Relaxed structures from a DFT study of these cases:
- a layer of atomic N on the Mo(100) surface; 10.1 N atoms/nm²
- subsurface interstitial N under the Mo(100) surface
- inward diffusion of N at the Mo(100) surface
- outward diffusion of N at the Mo(100) surface
- the transition state for diffusion of N into the Mo(100) surface

They can include metastable forms, forms that only their symmetry keeps from distorting, and reference structures, such as a clean host or a free molecule. Many lattices were held, and may come from another functional. Learned potentials proposed many of the starting structures, and made any amorphous part.

A slab (56 Mo and 8 N atoms), relaxed in rev-vdW-DF2 with the first 16 atoms held:
64
Lattice="8.9059 0 0 0 8.9059 0 0 0 22.9" pbc="T T F"
Mo 2.227 0 5.5
Mo 6.679 0 5.5
Mo 0 2.227 5.5
Mo 4.453 2.227 5.5
Mo 2.227 4.453 5.5
Mo 6.679 4.453 5.5
Mo 0 6.679 5.5
Mo 4.453 6.679 5.5
Mo 0 0 7.074
Mo 4.453 0 7.074
Mo 2.227 2.227 7.074
Mo 6.679 2.227 7.074
Mo 0 4.453 7.074
Mo 4.453 4.453 7.074
Mo 2.227 6.679 7.074
Mo 6.679 6.679 7.074
Mo 2.227 0 8.638
Mo 6.679 0 8.638
Mo 0 2.227 8.638
Mo 4.453 2.227 8.638
Mo 2.227 4.453 8.638
Mo 6.679 4.453 8.638
Mo 0 6.68 8.638
Mo 4.453 6.68 8.638
Mo 2.229 2.229 10.209
Mo 6.682 2.229 10.209
Mo 4.451 4.451 10.209
Mo 8.904 4.451 10.209
Mo 2.229 6.682 10.209
Mo 6.682 6.682 10.209
Mo 4.451 8.904 10.209
Mo 8.904 8.904 10.209
Mo 2.227 -0.001 11.791
Mo 6.68 -0.001 11.791
Mo 0 2.227 11.791
Mo 4.453 2.227 11.791
Mo 2.227 4.452 11.791
Mo 6.68 4.452 11.791
Mo 0 6.68 11.791
Mo 4.452 6.68 11.791
Mo 0.007 0.006 13.314
Mo 4.46 0.006 13.314
Mo 2.22 2.22 13.314
Mo 6.673 2.22 13.314
Mo 0.007 4.459 13.314
Mo 4.46 4.459 13.314
Mo 2.22 6.673 13.314
Mo 6.673 6.673 13.314
Mo 4.323 2.356 15.129
Mo 8.776 2.357 15.129
Mo 2.358 4.324 15.129
Mo 6.81 4.323 15.129
Mo 4.323 6.809 15.129
Mo 8.776 6.81 15.129
Mo 2.357 8.777 15.129
Mo 6.811 8.776 15.129
N 0.07 0.066 15.339
N 4.523 0.067 15.339
N 2.159 2.16 15.34
N 6.612 2.159 15.339
N 0.07 4.52 15.339
N 4.523 4.519 15.339
N 2.159 6.612 15.339
N 6.612 6.612 15.339

A slab (56 Mo and 8 N atoms), relaxed in rev-vdW-DF2 with the first 16 atoms held:
64
Lattice="8.9059 0 0 0 8.9059 0 0 0 22.9" pbc="T T F"
Mo 2.227 0 5.5
Mo 6.679 0 5.5
Mo 0 2.227 5.5
Mo 4.453 2.227 5.5
Mo 2.227 4.453 5.5
Mo 6.679 4.453 5.5
Mo 0 6.679 5.5
Mo 4.453 6.679 5.5
Mo 0 0 7.074
Mo 4.453 0 7.074
Mo 2.227 2.227 7.074
Mo 6.679 2.227 7.074
Mo 0 4.453 7.074
Mo 4.453 4.453 7.074
Mo 2.227 6.679 7.074
Mo 6.679 6.679 7.074
Mo 2.224 0.002 8.633
Mo 4.455 2.228 8.604
Mo 8.903 2.223 8.633
Mo 2.225 4.451 8.637
Mo 6.683 4.458 8.642
Mo -0.001 6.683 8.636
Mo 4.45 6.682 8.633
Mo 6.683 8.905 8.636
Mo 2.219 2.225 10.208
Mo 6.697 2.227 10.211
Mo 4.454 4.47 10.213
Mo 8.902 4.452 10.219
Mo 2.226 6.678 10.209
Mo 6.679 6.678 10.211
Mo 4.456 8.895 10.21
Mo 8.903 8.9 10.213
Mo 4.454 2.232 11.633
Mo 6.681 0.024 11.799
Mo 0.012 2.223 11.818
Mo 6.673 4.445 11.8
Mo 2.242 4.461 11.793
Mo 4.466 6.68 11.819
Mo 8.884 6.682 11.784
Mo 2.219 8.891 11.784
Mo 0.012 4.431 13.312
Mo 2.213 6.669 13.292
Mo 6.653 6.67 13.292
Mo 0.006 0.009 13.392
Mo 4.461 0.045 13.384
Mo 2.304 2.201 13.352
Mo 6.639 2.236 13.384
Mo 4.434 4.44 13.42
N 4.436 2.155 13.748
Mo 8.89 2.188 15.036
Mo 0.076 6.835 14.985
Mo 2.207 0.015 15.062
Mo 6.967 4.709 15.087
Mo 4.101 6.707 15.109
Mo 6.798 8.787 15.054
Mo 2.049 4.136 15.167
N 2.069 2.059 15.434
N 8.903 4.348 15.444
N 2.089 6.742 15.403
N 6.822 6.702 15.385
N 4.459 8.628 15.391
N 6.875 1.966 15.5
Mo 5.081 2.846 15.519
N 4.117 4.596 15.527

A slab (56 Mo and 8 N atoms), relaxed in rev-vdW-DF2 with the first 16 atoms held:
64
Lattice="8.9059 0 0 0 8.9059 0 0 0 22.9" pbc="T T F"
Mo 2.227 0 5.5
Mo 6.679 0 5.5
Mo 0 2.227 5.5
Mo 4.453 2.227 5.5
Mo 2.227 4.453 5.5
Mo 6.679 4.453 5.5
Mo 0 6.679 5.5
Mo 4.453 6.679 5.5
Mo 0 0 7.074
Mo 4.453 0 7.074
Mo 2.227 2.227 7.074
Mo 6.679 2.227 7.074
Mo 0 4.453 7.074
Mo 4.453 4.453 7.074
Mo 2.227 6.679 7.074
Mo 6.679 6.679 7.074
Mo 4.457 2.222 8.634
Mo 8.902 2.222 8.607
Mo 2.227 4.448 8.636
Mo 6.678 4.454 8.642
Mo 0.003 6.673 8.638
Mo 4.453 6.677 8.64
Mo 2.227 8.903 8.634
Mo 6.681 8.898 8.633
Mo 4.455 0.002 10.218
Mo 2.232 2.229 10.202
Mo 6.668 2.229 10.212
Mo 0 4.472 10.22
Mo 4.457 4.46 10.203
Mo 2.224 6.687 10.207
Mo 6.689 6.686 10.212
Mo 8.904 8.897 10.217
Mo 0.003 2.213 11.637
Mo 6.709 0.02 11.791
Mo 4.445 2.223 11.796
Mo 6.694 4.422 11.812
Mo 2.2 4.46 11.782
Mo 4.463 6.669 11.781
Mo 8.897 6.678 11.823
Mo 2.199 8.878 11.787
Mo 4.468 0.047 13.301
Mo 2.176 2.214 13.335
Mo 4.418 4.459 13.297
Mo 2.237 6.709 13.313
Mo 6.697 6.664 13.292
Mo 6.715 2.271 13.404
Mo 0.058 4.455 13.434
Mo 8.894 0.059 13.472
N 0.04 2.13 13.742
Mo 2.421 0.029 15.036
Mo 0.148 6.652 15.048
Mo 6.536 8.568 15.04
Mo 4.437 2.204 15.117
Mo 6.411 4.608 15.068
Mo 4.367 6.765 15.063
Mo 2.395 4.076 15.198
N 4.565 0.143 15.409
N 2.302 2.078 15.448
N 4.32 4.71 15.383
N 6.806 6.63 15.399
N 2.249 6.906 15.392
N 6.43 2.46 15.522
Mo 8.367 2.818 15.504
N 0.428 4.565 15.558

A slab (56 Mo and 8 N atoms), relaxed in rev-vdW-DF2 with the first 16 atoms held:
64
Lattice="8.9059 0 0 0 8.9059 0 0 0 22.9" pbc="T T F"
Mo 2.227 0 5.5
Mo 6.679 0 5.5
Mo 0 2.227 5.5
Mo 4.453 2.227 5.5
Mo 2.227 4.453 5.5
Mo 6.679 4.453 5.5
Mo 0 6.679 5.5
Mo 4.453 6.679 5.5
Mo 0 0 7.074
Mo 4.453 0 7.074
Mo 2.227 2.227 7.074
Mo 6.679 2.227 7.074
Mo 0 4.453 7.074
Mo 4.453 4.453 7.074
Mo 2.227 6.679 7.074
Mo 6.679 6.679 7.074
Mo 2.232 0.008 8.63
Mo 4.458 2.232 8.642
Mo 8.9 2.225 8.638
Mo 2.222 4.449 8.634
Mo 6.678 4.455 8.64
Mo 0.001 6.682 8.632
Mo 4.447 6.681 8.639
Mo 6.679 8.902 8.63
Mo 4.457 0.008 10.21
Mo 2.241 2.226 10.209
Mo 6.679 2.214 10.216
Mo 4.442 4.449 10.221
Mo 8.896 4.447 10.214
Mo 2.224 6.681 10.2
Mo 6.678 6.668 10.202
Mo 0.004 8.901 10.194
Mo 0.059 2.232 11.781
Mo 4.446 2.219 11.8
Mo 6.628 4.398 11.771
Mo 2.201 4.484 11.778
Mo 4.469 6.732 11.787
Mo 8.858 6.661 11.78
Mo 2.223 8.897 11.777
Mo 6.696 8.886 11.772
Mo 6.844 2.068 13.309
Mo 2.278 2.211 13.334
Mo 2.177 6.694 13.284
Mo 6.669 6.663 13.328
Mo 0.031 8.882 13.323
Mo 4.469 0.01 13.374
Mo 0.035 4.454 13.366
Mo 4.273 4.631 13.352
N 6.156 3.954 13.866
Mo 2.312 0.084 15.044
Mo 4.973 2.69 14.984
Mo 0.05 7.007 14.961
Mo 8.878 2.047 15.095
Mo 2.078 4.041 15.146
Mo 6.53 8.806 15.052
Mo 3.983 6.644 15.168
Mo 7.126 4.84 15.334
N 6.827 1.885 15.446
N 2.022 6.81 15.409
N 4.432 8.57 15.44
N 2.125 2.045 15.465
N 0.041 4.104 15.476
N 4.062 4.525 15.465
N 6.89 6.786 15.461

A slab (56 Mo and 8 N atoms), relaxed in rev-vdW-DF2 with the first 16 atoms held:
64
Lattice="8.9059 0 0 0 8.9059 0 0 0 22.9" pbc="T T F"
Mo 2.227 0 5.5
Mo 6.679 0 5.5
Mo 0 2.227 5.5
Mo 4.453 2.227 5.5
Mo 2.227 4.453 5.5
Mo 6.679 4.453 5.5
Mo 0 6.679 5.5
Mo 4.453 6.679 5.5
Mo 0 0 7.074
Mo 4.453 0 7.074
Mo 2.227 2.227 7.074
Mo 6.679 2.227 7.074
Mo 0 4.453 7.074
Mo 4.453 4.453 7.074
Mo 2.227 6.679 7.074
Mo 6.679 6.679 7.074
Mo 2.223 0 8.635
Mo 0.003 2.225 8.633
Mo 4.457 2.221 8.629
Mo 2.224 4.453 8.636
Mo 6.681 4.455 8.635
Mo 4.449 6.679 8.635
Mo 6.686 8.899 8.635
Mo 0.001 6.68 8.652
Mo 0.003 0.004 10.224
Mo 4.458 0.002 10.216
Mo 2.225 2.229 10.202
Mo 6.683 2.215 10.193
Mo 4.45 4.448 10.194
Mo 8.904 4.468 10.209
Mo 2.211 6.684 10.209
Mo 6.673 6.682 10.223
Mo 0.029 2.243 11.769
Mo 4.45 2.222 11.771
Mo 6.685 4.411 11.768
Mo 2.197 4.486 11.785
Mo 4.428 6.658 11.773
Mo 8.848 6.736 11.831
Mo 2.246 8.895 11.782
Mo 6.703 8.902 11.774
Mo 6.688 2.212 13.267
Mo 2.27 2.276 13.312
Mo 4.411 4.424 13.313
Mo 8.877 4.42 13.346
Mo 6.498 6.481 13.347
Mo 2.247 6.691 13.334
Mo 4.485 8.889 13.325
Mo 0.181 0.185 13.408
N 8.271 7.353 13.939
Mo 6.81 8.599 14.866
Mo 2.389 0.127 15.074
Mo 4.708 2.231 15.118
Mo 8.862 2.247 15.069
Mo 2.251 4.322 15.13
Mo 6.559 4.29 15.172
Mo 4.336 6.837 15.164
N 6.759 2.047 15.333
N 4.338 4.39 15.345
Mo 0.37 6.321 15.309
N 4.517 0.043 15.401
N 2.124 2.243 15.372
N 6.31 6.47 15.418
N 2.26 6.833 15.449
N 8.737 4.402 15.455

A slab (56 Mo and 8 N atoms), relaxed in rev-vdW-DF2 with the first 16 atoms held:
64
Lattice="8.9059 0 0 0 8.9059 0 0 0 22.9" pbc="T T F"
Mo 2.227 0 5.5
Mo 6.679 0 5.5
Mo 0 2.227 5.5
Mo 4.453 2.227 5.5
Mo 2.227 4.453 5.5
Mo 6.679 4.453 5.5
Mo 0 6.679 5.5
Mo 4.453 6.679 5.5
Mo 0 0 7.074
Mo 4.453 0 7.074
Mo 2.227 2.227 7.074
Mo 6.679 2.227 7.074
Mo 0 4.453 7.074
Mo 4.453 4.453 7.074
Mo 2.227 6.679 7.074
Mo 6.679 6.679 7.074
Mo 6.698 0.016 8.635
Mo 0.011 2.234 8.635
Mo 4.454 2.211 8.632
Mo 2.212 4.442 8.634
Mo 6.68 4.467 8.638
Mo 4.437 6.668 8.633
Mo 8.89 6.682 8.636
Mo 2.236 8.905 8.635
Mo 0.046 0.015 10.193
Mo 2.239 2.21 10.211
Mo 6.698 2.26 10.19
Mo 4.438 4.406 10.183
Mo 8.891 4.466 10.223
Mo 2.174 6.67 10.181
Mo 6.668 6.701 10.221
Mo 4.465 8.887 10.242
Mo 6.959 0.228 11.827
Mo 4.477 2.225 11.796
Mo 0.052 2.254 11.812
Mo 2.171 4.396 11.793
Mo 6.671 4.463 11.801
Mo 4.203 6.446 11.776
Mo 8.903 6.709 11.815
N 5.553 7.816 11.798
Mo 2.205 8.891 11.818
Mo 2.256 2.199 13.333
Mo 0.004 4.469 13.344
Mo 6.614 6.717 13.306
Mo 4.501 8.889 13.323
Mo 6.684 2.308 13.354
Mo 4.445 4.403 13.366
Mo 2.17 6.628 13.366
Mo 0.034 0.001 13.53
Mo 6.807 0.056 15.057
Mo 8.868 2.328 15.077
Mo 6.812 4.491 15.143
Mo 8.778 6.552 15.08
Mo 2.392 8.739 15.09
Mo 4.301 2.351 15.172
Mo 2.371 4.292 15.186
Mo 4.328 6.84 15.159
N 4.531 0.088 15.339
N 6.673 6.722 15.314
N 2.166 2.103 15.376
N 6.736 2.228 15.388
N 0.164 4.466 15.42
N 4.589 4.504 15.383
N 2.198 6.61 15.398

A slab (56 Mo and 8 N atoms), relaxed in rev-vdW-DF2 with the first 16 atoms held:
64
Lattice="8.9059 0 0 0 8.9059 0 0 0 22.9" pbc="T T F"
Mo 2.227 0 5.5
Mo 6.679 0 5.5
Mo 0 2.227 5.5
Mo 4.453 2.227 5.5
Mo 2.227 4.453 5.5
Mo 6.679 4.453 5.5
Mo 0 6.679 5.5
Mo 4.453 6.679 5.5
Mo 0 0 7.074
Mo 4.453 0 7.074
Mo 2.227 2.227 7.074
Mo 6.679 2.227 7.074
Mo 0 4.453 7.074
Mo 4.453 4.453 7.074
Mo 2.227 6.679 7.074
Mo 6.679 6.679 7.074
Mo 6.682 0.017 8.634
Mo 0.014 2.206 8.633
Mo 4.469 2.227 8.638
Mo 2.211 4.451 8.633
Mo 6.67 4.468 8.635
Mo 0 6.667 8.635
Mo 4.443 6.693 8.634
Mo 2.235 8.895 8.636
Mo 4.467 0.014 10.219
Mo 2.26 2.213 10.196
Mo 6.7 2.242 10.224
Mo 8.889 4.444 10.246
Mo 4.405 4.466 10.185
Mo 2.212 6.668 10.211
Mo 6.667 6.729 10.183
Mo 0.014 8.855 10.187
Mo 6.705 0.007 11.806
Mo 0.22 1.938 11.807
Mo 4.461 2.242 11.801
N 7.814 3.345 11.831
Mo 2.227 4.439 11.798
Mo 6.446 4.696 11.772
Mo 4.408 6.738 11.796
Mo 8.89 6.687 11.814
Mo 2.263 8.842 11.81
Mo 4.483 0.039 13.338
Mo 6.7 2.282 13.318
Mo 8.888 4.4 13.338
Mo 2.214 6.638 13.336
Mo 2.285 2.222 13.362
Mo 4.411 4.479 13.374
Mo 6.646 6.736 13.361
Mo 0.016 8.857 13.509
Mo 6.721 0.03 15.079
Mo 8.884 2.029 15.063
Mo 8.849 6.562 15.079
Mo 2.348 8.814 15.093
Mo 4.335 2.371 15.163
Mo 2.346 4.275 15.17
Mo 6.835 4.605 15.162
Mo 4.302 6.855 15.162
N 6.647 2.203 15.306
N 0.065 4.406 15.349
N 4.501 0.082 15.388
N 2.124 2.129 15.41
N 4.54 4.515 15.392
N 2.148 6.649 15.371
N 6.659 6.721 15.402

A slab (56 Mo and 8 N atoms), relaxed in rev-vdW-DF2 with the first 16 atoms held:
64
Lattice="8.9059 0 0 0 8.9059 0 0 0 22.9" pbc="T T F"
Mo 2.227 0 5.5
Mo 6.679 0 5.5
Mo 0 2.227 5.5
Mo 4.453 2.227 5.5
Mo 2.227 4.453 5.5
Mo 6.679 4.453 5.5
Mo 0 6.679 5.5
Mo 4.453 6.679 5.5
Mo 0 0 7.074
Mo 4.453 0 7.074
Mo 2.227 2.227 7.074
Mo 6.679 2.227 7.074
Mo 0 4.453 7.074
Mo 4.453 4.453 7.074
Mo 2.227 6.679 7.074
Mo 6.679 6.679 7.074
Mo 6.666 0.012 8.63
Mo 4.439 2.235 8.632
Mo 8.901 2.209 8.634
Mo 2.234 4.441 8.636
Mo 6.682 4.468 8.634
Mo 0.016 6.663 8.632
Mo 4.465 6.68 8.636
Mo 2.208 8.903 8.635
Mo 4.405 0.014 10.191
Mo 2.209 2.213 10.208
Mo 6.668 2.276 10.19
Mo 0.018 4.408 10.203
Mo 4.468 4.464 10.207
Mo 2.27 6.663 10.188
Mo 6.699 6.699 10.228
Mo 8.892 8.879 10.235
Mo 6.437 0.232 11.777
Mo 8.892 2.216 11.8
Mo 4.393 2.278 11.797
Mo 2.283 4.409 11.802
Mo 6.685 4.455 11.803
Mo 0.239 6.415 11.822
Mo 4.456 6.692 11.804
N 7.808 7.797 11.801
Mo 2.22 8.877 11.806
Mo 2.236 2.229 13.314
Mo 4.481 4.493 13.34
Mo 6.726 6.723 13.308
Mo 4.383 0.037 13.37
Mo 6.658 2.281 13.355
Mo 8.895 4.401 13.424
Mo 2.299 6.662 13.381
Mo 8.891 8.899 13.423
Mo 0.051 2.042 15.01
Mo 2.129 0.012 15.082
Mo 0.014 6.871 15.141
Mo 6.531 8.849 15.078
Mo 4.636 2.344 15.157
Mo 1.952 4.306 15.167
Mo 6.615 4.334 15.159
Mo 4.563 6.859 15.153
N 6.715 6.706 15.325
N 4.385 0.107 15.427
N 2.234 2.228 15.362
N 6.831 2.167 15.406
N 4.473 4.533 15.35
N 8.878 4.782 15.432
N 2.226 6.776 15.39

A slab (56 Mo and 8 N atoms), relaxed in rev-vdW-DF2 with the first 16 atoms held:
64
Lattice="8.9059 0 0 0 8.9059 0 0 0 22.9" pbc="T T F"
Mo 2.227 0 5.5
Mo 6.679 0 5.5
Mo 0 2.227 5.5
Mo 4.453 2.227 5.5
Mo 2.227 4.453 5.5
Mo 6.679 4.453 5.5
Mo 0 6.679 5.5
Mo 4.453 6.679 5.5
Mo 0 0 7.074
Mo 4.453 0 7.074
Mo 2.227 2.227 7.074
Mo 6.679 2.227 7.074
Mo 0 4.453 7.074
Mo 4.453 4.453 7.074
Mo 2.227 6.679 7.074
Mo 6.679 6.679 7.074
Mo 2.229 0.006 8.641
Mo -0.001 2.219 8.64
Mo 4.454 2.225 8.635
Mo 2.223 4.446 8.642
Mo 6.681 4.456 8.63
Mo 0.003 6.686 8.633
Mo 4.446 6.681 8.642
Mo 6.673 8.901 8.635
Mo 4.454 0.003 10.225
Mo 2.228 2.222 10.221
Mo 6.686 2.223 10.196
Mo 0.001 4.452 10.213
Mo 4.454 4.455 10.192
Mo 2.23 6.685 10.205
Mo 6.678 6.685 10.2
Mo 0.001 8.903 10.214
Mo 6.7 0 11.79
Mo 0.016 2.209 11.803
Mo 4.45 2.226 11.777
Mo 6.666 4.446 11.763
Mo 2.23 4.469 11.787
Mo 4.462 6.696 11.794
Mo 8.886 6.687 11.785
Mo 2.207 8.892 11.809
Mo 6.637 2.229 13.244
Mo 4.434 4.478 13.264
Mo 8.904 4.464 13.285
Mo 2.217 6.703 13.283
Mo 6.704 6.65 13.293
Mo 4.463 0.01 13.407
Mo 8.902 0.02 13.392
Mo 2.264 2.219 13.394
Mo 8.663 2.216 14.94
Mo 0.125 6.739 15.005
Mo 6.759 8.744 15.001
Mo 2.06 4.337 15.111
Mo 6.789 4.399 15.072
Mo 4.104 6.464 15.084
Mo 4.62 2.44 15.248
Mo 2.661 0.285 15.304
N 6.619 2.159 15.35
N 8.875 4.631 15.348
N 6.965 6.634 15.315
N 1.668 2.256 15.351
N 4.491 4.468 15.358
N 2.153 6.79 15.388
N 4.677 8.3 15.353
N 3.72 1.454 16.461

A slab (56 Mo and 8 N atoms), relaxed in rev-vdW-DF2 with the first 16 atoms held:
64
Lattice="8.9059 0 0 0 8.9059 0 0 0 22.9" pbc="T T F"
Mo 2.227 0 5.5
Mo 6.679 0 5.5
Mo 0 2.227 5.5
Mo 4.453 2.227 5.5
Mo 2.227 4.453 5.5
Mo 6.679 4.453 5.5
Mo 0 6.679 5.5
Mo 4.453 6.679 5.5
Mo 0 0 7.074
Mo 4.453 0 7.074
Mo 2.227 2.227 7.074
Mo 6.679 2.227 7.074
Mo 0 4.453 7.074
Mo 4.453 4.453 7.074
Mo 2.227 6.679 7.074
Mo 6.679 6.679 7.074
Mo 2.203 0.01 8.637
Mo 4.458 2.247 8.639
Mo 8.899 2.229 8.644
Mo 2.224 4.448 8.648
Mo 0.002 6.684 8.644
Mo 4.446 6.658 8.636
Mo 6.703 8.902 8.637
Mo 6.681 4.461 8.65
Mo 4.454 8.897 10.001
Mo 0.004 0.001 10.249
Mo 2.23 2.222 10.232
Mo 6.679 2.224 10.227
Mo 8.9 4.449 10.227
Mo 4.45 4.457 10.236
Mo 2.22 6.675 10.21
Mo 6.679 6.683 10.222
Mo 0.046 2.198 11.81
Mo 4.437 2.168 11.845
Mo 2.242 4.455 11.803
Mo 6.66 4.458 11.799
Mo 8.861 6.713 11.792
Mo 6.617 0.044 11.861
Mo 4.459 6.757 11.855
Mo 2.315 8.874 11.857
N 4.458 8.894 12.021
Mo 4.444 4.445 13.332
Mo 8.888 4.45 13.309
Mo 2.156 6.611 13.32
Mo 2.252 2.211 13.411
Mo 6.742 2.271 13.391
Mo 6.645 6.692 13.389
Mo 0.026 8.899 13.398
Mo 4.566 0.202 14.004
Mo 0.034 6.582 15.028
Mo 8.89 2.327 15.067
Mo 2.064 4.242 15.146
Mo 6.718 4.807 15.083
Mo 7.01 8.873 15.096
Mo 2.091 0.151 15.156
Mo 5.034 2.539 15.205
Mo 4 6.538 15.171
N 8.772 4.401 15.414
N 4.31 4.457 15.436
N 2.029 6.4 15.416
N 6.91 1.998 15.55
N 2.019 2.117 15.509
N 6.885 6.876 15.489
N 3.904 8.386 15.759

A slab (56 Mo and 8 N atoms), relaxed in rev-vdW-DF2 with the first 16 atoms held:
64
Lattice="8.9059 0 0 0 8.9059 0 0 0 22.9" pbc="T T F"
Mo 2.227 0 5.5
Mo 6.679 0 5.5
Mo 0 2.227 5.5
Mo 4.453 2.227 5.5
Mo 2.227 4.453 5.5
Mo 6.679 4.453 5.5
Mo 0 6.679 5.5
Mo 4.453 6.679 5.5
Mo 0 0 7.074
Mo 4.453 0 7.074
Mo 2.227 2.227 7.074
Mo 6.679 2.227 7.074
Mo 0 4.453 7.074
Mo 4.453 4.453 7.074
Mo 2.227 6.679 7.074
Mo 6.679 6.679 7.074
Mo 2.207 0.004 8.644
Mo 4.456 2.249 8.638
Mo 8.9 2.226 8.646
Mo 2.223 4.445 8.645
Mo 0.004 6.682 8.643
Mo 4.448 6.654 8.639
Mo 6.699 8.901 8.632
Mo 6.682 4.456 8.651
Mo 4.463 8.903 10.004
Mo 2.226 2.23 10.223
Mo 6.681 2.23 10.216
Mo 0.005 4.452 10.232
Mo 2.23 6.687 10.216
Mo 6.679 6.679 10.21
Mo 8.898 8.902 10.241
Mo 4.451 4.458 10.261
Mo 0.021 2.204 11.806
Mo 4.424 2.171 11.842
Mo 6.656 4.439 11.802
Mo 2.262 4.478 11.806
Mo 8.884 6.694 11.792
Mo 6.599 0.022 11.857
Mo 4.476 6.764 11.861
Mo 2.282 8.876 11.869
N 4.432 0.004 12.023
Mo 0.022 4.444 13.323
Mo 6.702 6.644 13.32
Mo 8.897 0.01 13.374
Mo 6.682 2.236 13.358
Mo 2.24 2.259 13.401
Mo 4.422 4.489 13.394
Mo 2.202 6.668 13.36
Mo 4.334 0.226 13.993
Mo 8.777 2.268 15.042
Mo 6.946 4.545 15.05
Mo 0.075 6.692 15.013
Mo 1.897 0.085 15.088
Mo 6.807 8.671 15.147
Mo 4.83 2.631 15.165
Mo 2.049 4.146 15.175
Mo 4.028 6.558 15.238
N 6.945 6.607 15.388
N 1.938 2.115 15.498
N 6.773 2.279 15.468
N 0.06 4.486 15.476
N 4.049 4.502 15.531
N 2.075 6.848 15.485
N 4.916 8.215 15.676
